Simulation summary

We ran r2SCAN+U on AlV2O4 (I41/amd) and found that its average Bader volume of Al is 3.6 Å^3, its average Bader volume of V is 8.3 Å^3 and its average Bader volume of O is 12.6 Å^3. When monoclinic C26H38N6Ni (C2/m) is calculated with r2SCAN+rVV10, the average Bader volume of N is 14.8 Å^3, the average Bader volume of H is 6.7 Å^3, the average Bader volume of Ni is 12.7 Å^3 and the average Bader volume of C is 10.0 Å^3. When tetragonal Sc4Mg5Ag (P4/mmm) is calculated with r2SCAN meta-GGA, the average Bader volume of Sc is 18.5 Å^3, the average Bader volume of Mg is 22.2 Å^3 and the average Bader volume of Ag is 37.0 Å^3. We ran r2SCAN meta-GGA on orthorhombic Ti2PdZn3 (Cmmm) and found that its average Bader volume of Ti is 11.9 Å^3, its average Bader volume of Pd is 18.2 Å^3 and its average Bader volume of Zn is 15.8 Å^3. We ran r2SCAN+rVV10 on tetragonal K5CuO2Se (P4/mmm) and found that its average Bader volume of K is 22.2 Å^3, its average Bader volume of Cu is 30.6 Å^3, its average Bader volume of O is 17.4 Å^3 and its average Bader volume of Se is 50.9 Å^3. When monoclinic Y2CoGe3 (Cm) is calculated with r2SCAN meta-GGA, the average Bader volume of Y is 15.9 Å^3, the average Bader volume of Co is 16.1 Å^3 and the average Bader volume of Ge is 22.3 Å^3. We ran r2SCAN meta-GGA on tetragonal Sr5Ag2O8 (I4/mmm) and found that its average Bader volume of Ag is 15.1 Å^3, its average Bader volume of Sr is 16.1 Å^3 and its average Bader volume of O is 14.3 Å^3. When monoclinic Be2CoF6 (C2/c) is calculated with r2SCAN+U, the average Bader volume of Be is 1.3 Å^3, the average Bader volume of Co is 9.4 Å^3 and the average Bader volume of F is 14.4 Å^3. When orthorhombic TlZnRuF6 (Imma) is calculated with r2SCAN meta-GGA, the average Bader volume of Tl is 34.4 Å^3, the average Bader volume of Zn is 8.4 Å^3, the average Bader volume of Ru is 12.4 Å^3 and the average Bader volume of F is 14.1 Å^3. We ran r2SCAN meta-GGA on cubic K2CdPdF6 (Fm-3m) and found that its average Bader volume of K is 20.8 Å^3, its average Bader volume of Cd is 13.5 Å^3, its average Bader volume of Pd is 14.3 Å^3 and its average Bader volume of F is 15.6 Å^3. We ran r2SCAN meta-GGA on YCuZnP2 (P3m1) and found that its average Bader volume of Y is 14.6 Å^3, its average Bader volume of Cu is 13.7 Å^3, its average Bader volume of Zn is 13.1 Å^3 and its average Bader volume of P is 23.6 Å^3. We ran r2SCAN meta-GGA on tetragonal Sc5Rh4Ir (P4/mmm) and found that its average Bader volume of Sc is 9.9 Å^3, its average Bader volume of Rh is 22.8 Å^3 and its average Bader volume of Ir is 24.4 Å^3.